Q: What does GGA-PBEsol give for K2RhO2F (P-3m1)?
A: The isotropically averaged refractive index n(λ → ∞) is 2.275.

Task: estimate the GGA-PBEsol result for HfNbCN (Pmma).
Answer: bulk elastic modulus 283 GPa

Q: What does SevenNet-0 (machine-learned potential) give for VFeCoGa (F-43m) (+1.6% equibiaxial strain in (001), other strain components zero) (remark: without LO-TO splitting)?
A: The highest Γ-point phonon frequency is 189 cm⁻¹.

Q: What does PBEsol+DMFT give for NbO (Pm-3m) (at 2.5 GPa)?
A: The calculated E_g is 0.0 eV.
Experimentally, NbO (NaCl type, Pm-3m) at ambient pressure has a band gap of 0 eV (a metal, no gap).

Task: estimate the GW (G0W0 from PBE) result for galena (PbS) (Fm-3m).
Answer: calculated E_g 0.6 eV
Measurements on it find a band gap of 0.4 eV (bulk).

Task: estimate the vdW-DF2 result for Ca3Sc2O6 (I4/mmm) (remark: without LO-TO splitting).
Answer: highest Γ-point phonon frequency 684 cm⁻¹

Task: estimate the GGA-PBEsol result for ordered Sr0.5Ca0.5Co2Ge2 (Cmmm).
Answer: θ_D from elastic constants 405.6 K

Task: estimate the HSE result for Ba2Sn (I4/mmm) (remark: doubtful: it relaxed to a cell whose proportions differ from the given one's by over 8%).
Answer: calculated E_g 0.0 eV

Q: What does r²SCAN give for LiSn2I5 (C2)?
A: The lowest optical phonon frequency at Γ (imaginary shown as negative) is 28.18 cm⁻¹, the average high-frequency dielectric constant is 6.841 and the isotropically averaged refractive index n(λ → ∞) is 2.616.

Task: estimate the DFT-LDA result for Hf3ZrO8 (I-42m) (remark: doubtful: it includes the strain energy of another functional's geometry).
Answer: energy relative to the composition-weighted average of HfO2 and ZrO2 in their P42/nmc forms 0.194 meV atom⁻¹

Task: estimate the PET-OMat-S (machine-learned potential) result for Ni4AlAs3 (P-6m2).
Answer: ΔE_f -0.3 eV/atom

Q: What does evGW0@r2SCAN give for Mg3Ga2O6 (R3m) (-2.4% equibiaxial strain in (0001), other strain components zero)?
A: The calculated E_g is 5.4 eV.

Q: What does DFT-LDA give for LiZrIrSn (F-43m)?
A: The bulk elastic modulus is 168 GPa.

Task: estimate the GGA-PBEsol result for Ni2Ga2Si (P-3m1).
Answer: bulk elastic modulus 157 GPa

Q: What does vdW-DF-cx give for SrSc2In3 (P4/mmm)?
A: The electronic DOS in a window of about ±0.2 eV centered on the Fermi energy is 0.739 states/eV per atom.

Task: estimate the r²SCAN result for half-Heusler ZrCoAs (biaxially strained by -2.4% in the (001) plane) (remark: without LO-TO splitting).
Answer: highest Γ-point phonon frequency 273 cm⁻¹